Calculated properties

- gaseous SnOF, name: fluorooxotin: ωB97M-V//ωB97X-D3(BJ) (remark: not checked against measurements) vertical ionization energy 10.59 eV, vertical EA 2.61 eV, adiabatic electron affinity (EA_a) 2.97 eV, vertical photodetachment energy of the anion 3.26 eV
- one hydrogen atom introduced into the amorphous TiSi structure, single cell, lowest-energy site, Ti neighbors at 1.84, 1.90, 1.94 and 1.96 Å, no ZPE: PBEsol on rescaled r2SCAN geometries (remark: not checked against measurements; a learned potential made the glass) dissolution energy per atom from gaseous H2 at the most stable site -0.68 eV
- antipolar orthorhombic Pbca HfO2 with cation fractions of 6.25% lanthanum and 3.12% tungsten, fully relaxed, single Hf29La2WO64 SQS: r2SCAN+rVV10 unit-cell volume per cation site 33.55 Å³
- the gas-phase dissociation ZrOBr⁺ → ZrBr + O⁺: ωB97M-V//ωB97X-D3(BJ) (remark: not checked against measurements; a ground state's spin is unsure) energy of dissociation at 0 K 14.47 eV
- V_O near the orthorhombic Hf0.5Zr0.5O2(100)/amorphous SiO2 interface, 3.0 Å into orthorhombic Hf0.5Zr0.5O2 from interface 1, site bonded to 2 Hf + 2 Zr: DFT-r2SCAN (remark: one site in one model; a nearby site is lower; a lower state of another sort isn't counted; the same calculation in HSE06 missed its lab check) defect effective U parameter centered on charge state +1 0.13 eV
- non-crystalline In–Ga–Zn oxide with [In]:[Ga]:[Zn] = 1:3:6, Zn atom (bonded to 4 O at 1.91 to 2.05 Å), undefected host, quenched structure no. 3: DFT-r2SCAN (remark: such values missed their lab check; a learned potential made the glass) C_Q (e²qQ/h) of ⁶⁷Zn 18.8 MHz, EFG asymmetry parameter η 0.73
- product complex of the gas-phase ligand exchange Ir(acac)(CO)2 + AlH3 → IrH(CO)2 + AlH2(acac), singlet; acac: acetylacetonate: ωB97M-V//ωB97X-D3(BJ) (remark: not checked against measurements) relative enthalpy at 298 K (vs. separated reactants) -142.8 kJ mol⁻¹
- a free-standing (111) film of 10 cation layers cut from monoclinic (P21/c) ZrO2, bare: r2SCAN+rVV10 (remark: the same calculation in HSE06 missed its lab check; the k-mesh can miss a band edge) ionization energy from the bulk VBM averaged over both surfaces 7.25 eV
- a free-standing (100) film of 6 cation layers cut from rutile (P42/mnm) SnO2, 2×1 cell, with 1 NH3 taken up on each face per 30 Å² cell: r2SCAN+rVV10 (remark: not checked against measurements) cation-plane spacing d(1–2), numbered from the outermost plane, mean of top and bottom 2.401 Å, cation-plane spacing d(2–3), numbered from the outermost plane, mean of top and bottom 2.373 Å, cation-plane spacing d(3–4), numbered from the outermost plane, mean of top and bottom 2.372 Å
- non-crystalline In–Ga–Zn oxide with [In]:[Ga]:[Zn] = 1:3:2, O atom (bonded to 2 Ga and 2 Zn; 2.94 Å from the defect) at an O vacancy (charge 0; the missing O was bonded to 1 In, 1 Ga and 1 Zn; nearest metals Zn at 1.5 Å, Ga at 1.6 Å, In at 2.5 Å, Ga at 3.1 Å and Ga at 3.1 Å): DFT-r2SCAN (remark: not checked against measurements; a learned potential made the glass; with the core hole its sign may differ) initial-state contribution to the O 1s binding energy shift from the average over O atoms in the defect-free film 0.32 eV, ΔEB(O 1s, initial state) with respect to the same site in the defect-free cell -0.27 eV
- Cl-terminated Si(100)-(2×1), one Cl per dimer atom, etch step (*Si)GeCl3 + Cl(g) → *Si• + GeCl4(g) (Cl• breaking the last Ge-Si back bond, from the Ge side; once the site has reacted with 2 Cl2; Ge in place of the reacting Si atom), surface area of 1.18 nm² per cell: r2SCAN+rVV10 (remark: not checked against measurements; includes the strain of a crowded layer; its electronic state is in doubt; without the halogen atom's spin-orbit coupling) reaction energy before product desorption, relative to the separated reactants -4.05 eV
- cluster of 6 copper atoms on the molybdenum (110) surface with half a monolayer of oxygen ordered (2×1) in threefold hollow sites, most stable configuration found, no reaction with the surface: RPBE (remark: the same calculation in r2SCAN+rVV10 missed its lab check; a larger cell may hold a lower, longer shape) island binding energy per atom with respect to well-separated adatoms (> 0 if bound) 0.19 eV, adatom detachment energy (one atom, final state an isolated adatom) 0.35 eV, formation energy per atom relative to the bulk metal 0.70 eV, cohesive energy per atom of the adsorbed cluster, including its bonding to the surface, vs. free atoms (positive = bound) 2.34 eV, splitting energy into 3-atom + 3-atom adsorbed clusters -0.17 eV
- amorphous oxide of Ga and Zn in the atomic ratio 1:1, O atom (bonded to 2 Ga and 1 Zn; 3.25 Å from the defect) at interstitial H (charge -1; as a hydroxyl; nearest metals Zn at 2.3 Å, Ga at 2.3 Å, Ga at 2.5 Å, Ga at 3.2 Å and Zn at 3.3 Å): DFT-r2SCAN (remark: such values missed their lab check; a learned potential made the glass; it may ionize in a larger cell; metals trap two of the electrons, and in HSE06 such forms are almost never as stable as charge +1; includes a lasting rearrangement of the glass) NQCC C_Q for ¹⁷O 4.66 MHz, EFG asymmetry parameter η 0.69
- amorphous SiO2 with 4.1 OH per nm², reaction O-H* + HfCp(NMe2)3 → O-Hf(C5H5)(NMe2)2* + HNMe2 (HfCp(NMe2)3 = (cyclopentadienyl)tris(dimethylamido)hafnium) at a full inhibitor layer of (dimethylamino)trimethylsilane (bound by SiMe3(NMe2) + H* → SiC3H9* + C2H7N; 2.8 per nm²), 1.45 nm² cell: r2SCAN+rVV10 (remark: not checked against measurements; a spectator ligand has slipped on or left its metal; one patch of a glass that a learned potential made; the slab has a lower form) energy of the adsorbed products relative to the separated reactants 1.14 eV
- non-crystalline In–Ga–Zn oxide with [In]:[Ga]:[Zn] = 1:1:2, O atom (bonded to 1 In, 1 Ga and 2 Zn at 1.87 to 2.17 Å), undefected host, quenched structure no. 4: DFT-r2SCAN (remark: such values missed their lab check; a learned potential made the glass) NQCC C_Q for ¹⁷O 2.38 MHz, EFG asymmetry parameter η 0.41
- reaction AlCpI* → AlI* + (Cp)* on Al/Ir-terminated IrAl(110): optB88-vdW//rev-vdW-DF2 (remark: this method puts whole depositions too far uphill) ΔE of reaction with adsorbates at infinite separation 0.14 eV
- HF2⁻-induced splitting of Si(CH3)(OH)2-NHSiH3 (SiCN model cluster) at its Si–N bond under aqueous conditions, microsolvated by 3 extra waters, 1 mol/L etchant, associative route: ωB97M-V/SMD//B3LYP-D4 (remark: this method missed its lab check; ωB97M-V's Si-N barriers are far below those from measured etch rates) contribution of the gas-phase electronic energy to Δ‡G at T = 25 °C 37.1 kJ mol⁻¹, solvation contribution to the Gibbs free energy of activation (implicit solvent, 25 °C) -46.1 kJ mol⁻¹, contribution of the zero-point energy change to the free energy of activation at 25 °C 18.1 kJ mol⁻¹, thermal enthalpy contribution to the Gibbs free energy of activation at 25 °C -1.1 kJ mol⁻¹, activation entropy term −TΔS‡ at 25 °C 55.1 kJ mol⁻¹
- CH* on the Ni-terminated δ-Ni2Si(100) surface (axes b < a < c): optB88-vdW//rev-vdW-DF2 (remark: the same calculation in rev-vdW-DF2 missed its lab check) formation energy (reference species: CH4(g), H2(g)) 1.56 eV
- gas-phase dissociation Sr(allyl)2⁻ → Sr(allyl) + allyl⁻: ωB97M-V//ωB97X-D3(BJ) (remark: not checked against measurements) energy of dissociation at 0 K 2.32 eV
- GaLi (Fd-3m), r2SCAN lattice parameters and atomic positions: LAK + Boltzmann transport with a constant relaxation time (remark: the same calculation in r2SCAN missed its lab check on Hall coefficients for a constant mean free path; may not be converged) ordinary RH (295 K, B → 0) 82.9 ×10⁻¹⁰ m³/C
- sulfur at the coincidence interface of rhodium (111) with silicon-terminated 3C-SiC(111), 1 solute per 0.75 nm², 4:3 surface unit cell match, twist angle 30°, SiC strain 0.7% and 0.7%: DFT-r2SCAN (remark: this method missed its lab check; an idealized interface, with no sites tried inside the SiC; the conductor would break within itself first; includes a transfer of charge that parted faces wouldn't have) Δ(2γ_int) per solute atom in the Rice-Wang model, solute on the SiC fracture surface (negative = embrittling) -2.73 eV, change in Griffith work of interfacial separation due to the solute, per unit area, solute on the SiC free surface after cleavage -0.58 J m⁻²
- aqueous [Pd(NH3)2(OH)(H2O)]⁺ ion, square planar, S = 0: ωB97M-V/SMD//B3LYP-D4 with no outer waters HOMO energy -9.583 eV, LUMO energy (may be a diffuse state) 0.432 eV, continuum solvation energy -333.2 kJ mol⁻¹, molecular dipole moment referenced to the center of mass 10.13 D
- reaction Rh(acac)* → Rh* + acac* on Rh(211), acac: acetylacetonate: rev-vdW-DF2 (remark: this method puts whole depositions too far uphill) ΔE of reaction with adsorbates at infinite separation 0.02 eV
- Al2O3 on cation-terminated In0.5Ga0.5As(001), O atom (bonded to 4 Al at 1.81 to 1.99 Å; 3.9 Å from the defect's centre; 3.2 Å into the amorphous Al2O3 from the interface) at an O vacancy (charge +2; 5.8 Å into the amorphous Al2O3 from the interface) in a stack: r2SCAN ΔSCF on HSE06 geometries (remark: atoms' shifts narrowly missed their lab check; one small model of the interface; the alloy is an ordered stand-in; atoms move off their sites) O 1s CLS vs. mean BE inside defect-free a-Al2O3 0.76 eV
- reaction Ir(chd)* → Ir* + chd* on Ir(211), chd: 1,3-cyclohexadiene: optB88-vdW//rev-vdW-DF2 (remark: this method puts whole depositions too far uphill) ΔE of reaction with adsorbates at infinite separation -0.10 eV
- an isolated pair of neutral C and Sc atoms, lowest electronic state found, classical scattering by the repulsive part of the potential, by centre-of-mass energy: scalar-relativistic CCSD(T) (remark: not checked against measurements) MTCS at 100 eV 1.93 Å², MTCS at 300 eV 1.11 Å², MTCS at 1000 eV 0.469 Å², MTCS at 3000 eV 0.184 Å²
- 180° DW on (110) in tetragonal BaTiO3, out-of-plane-polarized, biaxial in-plane strain ε∥ = -0.5%: HSE06 on r2SCAN+rVV10 geometries (remark: not checked against measurements) calculated energy gap (of a single domain, on the supercell's k-mesh) 3.38 eV, calculated energy gap (with the walls, on the supercell's k-mesh) 3.45 eV, valence band maximum relative to that of a single domain -0.02 eV, Ec − Ec(single domain) 0.06 eV
- O3/GaN(0001) with OH and H2O on the top-layer Ga atoms in a 3:1 ratio, molecular adsorption, coverage 0.95 nm⁻²: r2SCAN+rVV10 (remark: the slab has an unscreened polarization field; the surface is metastable, as it has a lower form) net QTAIM charge of the adsorbate -0.05 e, adsorption-induced vacuum level shift -0.08 eV
- 4H-silicon carbide, tantalum in an interstitial position (Ta_i), M_tot = 0 μ_B at q = +3, M_tot = 1 μ_B at q = +2: HSE06 + one-dimensional multiphonon theory (remark: the repulsion is overstated; such values missed their lab check badly, and real capture can be far faster) hole capture cross-section σp at room temperature via direct multiphonon emission, defect charge q = +2 before capture 5.5e-23 cm², hole capture cross-section σp at 450 K via direct multiphonon emission, defect charge q = +2 before capture 5.5e-22 cm², Cp (300 K, direct multiphonon capture, defect charge q = +2 before capture) 5e-16 cm³/s, apparent activation energy Eσ for hole capture at charge +2, from the cross-section near 300 K 0.15 eV
- bixbyite indium oxide, bismuth substituting for indium (Bi_In), 24d site, 6-fold O coordination, mean distance 2.19 Å: r2SCAN with HSE06 band edges (remark: a further charge may be stable) most positive stable charge 2 e, lowest value of q among the stable charge states 0.00 e
- dissociation of SnCl2Br2 into SnCl2Br and Br in the gas phase: CCSD(T)//ωB97X-D3(BJ) (remark: not checked against measurements) dissociation energy at 0 K 3.02 eV
- amorphous oxide of In and Zn in the atomic ratio 1:5, O atom (of a hydroxyl; neighbours Zn at 2.00 Å (which has 4 O), Zn at 2.07 Å (4 O), In at 2.22 Å (5 O); H at 0.983 Å; 0.98 Å from the defect) at an O vacancy holding two H (charge +2; as one H on metal and a hydroxyl; the missing O was bonded to 1 In and 3 Zn; nearest metals Zn at 1.9 Å, Zn at 2.2 Å, In at 2.3 Å, Zn at 2.8 Å and Zn at 3.1 Å): r2SCAN ΔSCF (remark: a learned potential made the glass; without the cell's charged background, about 0.2 eV higher per unit of positive charge) EB(O 1s) − ⟨EB(O 1s, defect-free film)⟩ 2.10 eV